DFT results

Q: What does r2SCAN (Freysoldt) give for vacancy on a fourfold site neighboring Sc in HfO2 for Δμ(O) = −3 eV (remark: Fermi level 2 eV below the conduction edge)?
A: The formation energy is 2.95 eV.